DFT results

(001)-oriented monoclinic HfO2 with an aminated surface of 3.8 NH2 bridges and 3.8 OH bridges per nm², reaction Ru(tmm)(CO)3 → Ru(tmm)(CO)2* + CO (Ru(tmm)(CO)3 = tricarbonyl(trimethylenemethane)ruthenium), 1.06 nm² cell, gas at 10 Pa by transition-state theory on ωB97M-V//r2SCAN+rVV10 (remark: r2SCAN+rVV10 missed its lab check on sticking probabilities; a lower path may exist; a lower, reacted state exists; the slab has a lower form) → log10 of the net rate per site in s⁻¹ at 150 °C, ignoring competing reactions -9.6, log10 of the net rate per site in s⁻¹ at 250 °C, ignoring competing reactions -7.7, log10 of the net rate per site in s⁻¹ at 350 °C, ignoring competing reactions -6.4, log10 of the net rate per site in s⁻¹ at 450 °C, ignoring competing reactions -5.5